Calculated properties

Q: What does revPBE give for PbFCl-type SrFCl (-2.4% equibiaxial strain in (001))?
A: The directional harmonic mean hole mass ⟨1/mh*⟩⁻¹ is 1.504 m_e.

Q: What does GFN1-xTB (tight binding) give for ordered Ge0.1Si0.9 [Imm2]?
A: The directional harmonic mean hole mass ⟨1/mh*⟩⁻¹ is 0.284 m_e.

Q: What does rev-vdW-DF2 give for Ti2CaBaO6 [P4/mmm] (remark: doubtful)?
A: The directional harmonic mean hole mass ⟨1/mh*⟩⁻¹ is 1.126 m_e.

Q: What does rSCAN give for a 2D slab of MoCrO6 (strained -1% along both in-plane axes)?
A: The directional harmonic mean hole mass ⟨1/mh*⟩⁻¹ is 1.101 m_e.

Task: estimate the r2SCAN meta-GGA result for AgRbCsAsCl6 [F-43m] (same cell size and shape as CsRbAgSbCl6).
Answer: directional harmonic mean hole mass ⟨1/mh*⟩⁻¹ 0.465 m_e

Q: What does optB88-vdW give for CuAgBr2 [P3m1] (+1% equibiaxial strain in (0001))?
A: The directional harmonic mean hole mass ⟨1/mh*⟩⁻¹ is 0.702 m_e.

Task: estimate the DFT (PBEsol) result for SnMg4SiO8 [P3m1] (remark: doubtful).
Answer: directional harmonic mean hole mass ⟨1/mh*⟩⁻¹ 3.390 m_e

Task: estimate the LAK result for a 2D slab of lead selenide (PbSe) (strained -1% along both in-plane axes).
Answer: directional harmonic mean hole mass ⟨1/mh*⟩⁻¹ 0.134 m_e

Task: estimate the DFT-LDA result for germanium difluoride (GeF2) [P212121] (-1.5% equibiaxial strain in (100)).
Answer: directional harmonic mean hole mass ⟨1/mh*⟩⁻¹ 2.754 m_e, strain energy per atom 0.909 meV/atom and average in-plane stress (tensile positive) -0.662 GPa

Task: estimate the DFT (PBE) result for Hf2Cu2RbCsN4 [I-42m] (remark: doubtful: the gap is so narrow that the bands may be inverted).
Answer: directional harmonic mean hole mass ⟨1/mh*⟩⁻¹ 1.513 m_e

Q: What does DFT (PBEsol) give for GeSi2N4 [Pm] (+1.5% biaxial strain in (100), no Poisson relaxation)?
A: The directional harmonic mean hole mass ⟨1/mh*⟩⁻¹ is 1.159 m_e.

Task: estimate the DFT (PBE) result for PtRb2S2 [Immm] (remark: doubtful).
Answer: directional harmonic mean hole mass ⟨1/mh*⟩⁻¹ 1.421 m_e

Q: What does PBE+D3(BJ) give for GaIn3TeSe3 [P3m1] ([0001] axis strained uniaxially by -1%) (remark: doubtful: the gap is so narrow that the bands may be inverted)?
A: The directional harmonic mean hole mass ⟨1/mh*⟩⁻¹ is 0.087 m_e.

Q: What does DFT (PBE) give for In2GaAl3P6 [P-4m2] (-2% biaxial strain in the (110) plane)?
A: The directional harmonic mean hole mass ⟨1/mh*⟩⁻¹ is 0.270 m_e.

Q: What does DFT (PBE) give for MgNaBO3 [C2/c] ([100] axis strained uniaxially by -1%)?
A: The directional harmonic mean hole mass ⟨1/mh*⟩⁻¹ is 1.635 m_e, the strain energy per atom is 0.744 meV/atom and the tension-positive uniaxial stress is -2.026 GPa.

Task: estimate the DFT (PBEsol) result for Zn6SeTe5 [P3m1].
Answer: directional harmonic mean hole mass ⟨1/mh*⟩⁻¹ 0.218 m_e

Task: estimate the r²SCAN+D3(BJ) result for Al3InZn2O8 [R-3m] (under 8 GPa pressure).
Answer: directional harmonic mean hole mass ⟨1/mh*⟩⁻¹ 1.748 m_e

Q: What does rVV10 give for PdAs2 [C2/c]?
A: The directional harmonic mean hole mass ⟨1/mh*⟩⁻¹ is 0.182 m_e.

Task: estimate the rev-vdW-DF2 result for In2PCl [R3m] (remark: doubtful).
Answer: directional harmonic mean hole mass ⟨1/mh*⟩⁻¹ 1.075 m_e

Q: What does DFT (PBEsol) give for lanthanum scandate (LaScO3) [P3m1]?
A: The directional harmonic mean hole mass ⟨1/mh*⟩⁻¹ is 1.960 m_e.

Task: estimate the PBE+D3(BJ) result for Al2Ga5InS8 [P3m1].
Answer: directional harmonic mean hole mass ⟨1/mh*⟩⁻¹ 0.568 m_e

Task: estimate the DFT-LDA result for Mg2GeSiN4 [Pc] ([100] axis strained uniaxially by -1%).
Answer: directional harmonic mean hole mass ⟨1/mh*⟩⁻¹ 1.488 m_e, strain energy per atom 0.924 meV/atom and tension-positive uniaxial stress -2.555 GPa

Q: What does DFT (PBEsol) give for SnSi5C6 [Pm] (+0.75% biaxial strain in the (001) plane)?
A: The directional harmonic mean hole mass ⟨1/mh*⟩⁻¹ is 0.546 m_e.

Task: estimate the DFT (PBEsol) result for PbSrTl2I6 [C2/m] (-4.5% biaxial strain in (001), no Poisson relaxation) (remark: doubtful).
Answer: directional harmonic mean hole mass ⟨1/mh*⟩⁻¹ 0.446 m_e